DFT results

Formula; Space group; Method; Result
Zr6VRu5; Immm; r²SCAN; "mean Bader basin volume V_Bader of Zr 13.6 Å3; mean Bader basin volume V_Bader of V 15.4 Å3; mean Bader basin volume V_Bader of Ru 22.8 Å3"
Na2BiNpSe4; P2/m; r2SCAN+rVV10; "mean Bader basin volume V_Bader of Na 9.7 Å3; mean Bader basin volume V_Bader of Bi 23.4 Å3; mean Bader basin volume V_Bader of Np 22.1 Å3; mean Bader basin volume V_Bader of Se 36.9 Å3"
W2IrB2; Immm; r²SCAN; "mean Bader basin volume V_Bader of W 12.9 Å3; mean Bader basin volume V_Bader of Ir 15.8 Å3; mean Bader basin volume V_Bader of B 7.5 Å3"
alpha-Bi2Sn2O7; Cc; r²SCAN; "mean Bader basin volume V_Bader of Bi 18.6 Å3; mean Bader basin volume V_Bader of Sn 10.0 Å3; mean Bader basin volume V_Bader of O 13.9 Å3"
BaLa2Ag2In2; R-3m; r²SCAN; "mean Bader basin volume V_Bader of Ba 31.4 Å3; mean Bader basin volume V_Bader of La 28.0 Å3; mean Bader basin volume V_Bader of Ag 31.0 Å3; mean Bader basin volume V_Bader of In 34.8 Å3"
InTiNbO6; P-31c; r²SCAN; "mean Bader basin volume V_Bader of In 11.8 Å3; mean Bader basin volume V_Bader of Ti 6.8 Å3; mean Bader basin volume V_Bader of Nb 8.8 Å3; mean Bader basin volume V_Bader of O 12.9 Å3"
Sc2V3Si4; P4_12_12; r²SCAN; "mean Bader basin volume V_Bader of Sc 10.6 Å3; mean Bader basin volume V_Bader of V 11.3 Å3; mean Bader basin volume V_Bader of Si 19.6 Å3"
Mo2Mn3Si; R-3m; r²SCAN; "mean Bader basin volume V_Bader of Mo 15.6 Å3; mean Bader basin volume V_Bader of Mn 11.3 Å3; mean Bader basin volume V_Bader of Si 13.9 Å3"
Mn3F10; P-1; r2SCAN+U; "mean Bader basin volume V_Bader of Mn 7.4 Å3; mean Bader basin volume V_Bader of F 14.7 Å3"
C15H14N2O4; C2/c; r2SCAN+rVV10; "mean Bader basin volume V_Bader of C 9.0 Å3; mean Bader basin volume V_Bader of H 6.1 Å3; mean Bader basin volume V_Bader of O 15.9 Å3; mean Bader basin volume V_Bader of N 15.5 Å3"
BaPt2In; R-3m; r²SCAN; "mean Bader basin volume V_Bader of Ba 28.0 Å3; mean Bader basin volume V_Bader of Pt 27.3 Å3; mean Bader basin volume V_Bader of In 21.0 Å3"
Cs(NH3)OH; P21/c; r2SCAN+rVV10; "mean Bader basin volume V_Bader of Cs 33.7 Å3; mean Bader basin volume V_Bader of O 17.4 Å3; mean Bader basin volume V_Bader of N 17.0 Å3; mean Bader basin volume V_Bader of H 2.6 Å3"
SrMg2GaSi; I4mm; r²SCAN; "mean Bader basin volume V_Bader of Sr 20.4 Å3; mean Bader basin volume V_Bader of Mg 8.0 Å3; mean Bader basin volume V_Bader of Ga 39.2 Å3; mean Bader basin volume V_Bader of Si 40.2 Å3"
Dy4CrGa12; Im-3m; r²SCAN; "mean Bader basin volume V_Bader of Dy 16.8 Å3; mean Bader basin volume V_Bader of Cr 14.2 Å3; mean Bader basin volume V_Bader of Ga 19.6 Å3"
Ba2Pd4CuSb3; P-4m2; r²SCAN; "mean Bader basin volume V_Bader of Ba 25.5 Å3; mean Bader basin volume V_Bader of Pd 22.2 Å3; mean Bader basin volume V_Bader of Cu 16.7 Å3; mean Bader basin volume V_Bader of Sb 25.6 Å3"
Sc4PdAg2Ga; R-3m; r²SCAN; "mean Bader basin volume V_Bader of Sc 11.8 Å3; mean Bader basin volume V_Bader of Pd 27.8 Å3; mean Bader basin volume V_Bader of Ag 26.0 Å3; mean Bader basin volume V_Bader of Ga 26.1 Å3"